We ran r²SCAN on crystalline ScZrN2 on amorphous HfO2 with 4.5 O/nm² between them (remark: a learned potential made the glass; this method failed its lab check) and found that its effective work function of the metal on the dielectric is 4.395 eV. When the interface between largely disordered BaPt and a-ZrO2, interfacial oxygen 7 nm⁻² is calculated with r²SCAN (remark: a learned potential made the glass), the vacuum work function of the separated metal slab is 2.645 eV. We ran r2SCAN+rVV10 on the rhombohedral InGaZnO4(11-20)/orthorhombic GeS(100) interface and found that its ideal work of separation is 0.66 J/m^2, its shortest nearest-neighbor distance across the interface is 1.93 Å and its interfacial dipole is -0.01 eV. We ran r2SCAN+rVV10 with HSE06 band edges on cuprite Cu2O(110) on top of cubic GeTe(110) and found that its barrier height for holes going from Cu2O to GeTe is -0.59 eV and its barrier height for electrons going from GeTe to Cu2O is 1.08 eV. When the tetragonal Sn(100)/half-Heusler VFeSb(110) contact is calculated with r2SCAN+rVV10 with HSE06 band edges (remark: this method failed a lab check: a barrier's change between two metals on one substrate), the n-type barrier height is 0.61 eV and the p-type barrier height is 0.83 eV. We ran r2SCAN+rVV10 with HSE06 band edges on the Sr-terminated orthorhombic perovskite-type SrHfO3(010)–Cu(001) interface and found that its n-type barrier height is 2.45 eV. We ran r2SCAN+rVV10 with HSE06 band edges on PbFCl-type BaHBr(001) on top of ε-GaSe(0001) and found that its barrier height for holes going from BaHBr to GaSe is -0.66 eV and its barrier height for electrons going from GaSe to BaHBr is 1.64 eV. When the trigonal CaMg2N2(0001)/post-perovskite CaPtO3(001) interface is calculated with r2SCAN+rVV10, the shortest nearest-neighbor distance across the interface is 1.92 Å. We ran r2SCAN+rVV10 on the bcc Nb(110)/cubic RbHgF3(110) interface (remark: this method failed a lab check: work of separation) and found that its ideal work of separation is 3.50 J/m^2. We ran r2SCAN+rVV10 with HSE06 band edges on I-43d Bi4Ge3O12(110) on R-3 ZnTiO3(10-14) and found that its barrier height for holes going from Bi4Ge3O12 to ZnTiO3 is 0.44 eV. We ran r2SCAN+rVV10 with HSE06 band edges on the C(001) (diamond type)–CoAl(110) interface and found that its n-type barrier height is 4.34 eV. When the cubic BaSe(100)/tetragonal TeO2(101) interface is calculated with r2SCAN+rVV10, the ideal work of separation is 0.66 J/m^2, the shortest nearest-neighbor distance across the interface is 2.69 Å and the interfacial dipole is -0.60 eV. We ran r2SCAN+rVV10 on the monoclinic TaSb2(20-1)/chalcopyrite AgGaTe2(110) interface (remark: this method failed a lab check: work of separation) and found that its ideal work of separation is 0.72 J/m^2. We ran r2SCAN+rVV10 on the fcc Pb(110)/rhombohedral KLaS2(10-14) interface and found that its shortest nearest-neighbor distance across the interface is 2.90 Å and its interfacial dipole is 0.85 eV. When the tetragonal Mo2B(001)/fcc Ni(100) interface is calculated with r2SCAN+rVV10, the ideal work of separation is 6.29 J/m^2, the shortest nearest-neighbor distance across the interface is 2.09 Å and the work function of Mo2B minus that of Ni is 0.03 eV. When the MnP-type NiSi(210)–Cu(001) interface is calculated with r2SCAN+rVV10, the ideal work of separation is 3.07 J/m^2, the work of adhesion (capped at twice the metal surface energy) is 3.07 J/m^2, the equilibrium contact angle is 59 ° and the equilibrium interface separation deq is 1.52 Å.